First-principles data

Task: estimate the r2SCAN result for Ca3Mg2 (Fdd2).
Answer: ⟨V$_{Bader}$⟩(Ca) 21.8 Å^3 and ⟨V$_{Bader}$⟩(Mg) 52.7 Å^3

Task: estimate the r2SCAN result for W8Mn (I4/mmm).
Answer: ⟨V$_{Bader}$⟩(W) 16.1 Å^3 and ⟨V$_{Bader}$⟩(Mn) 11.6 Å^3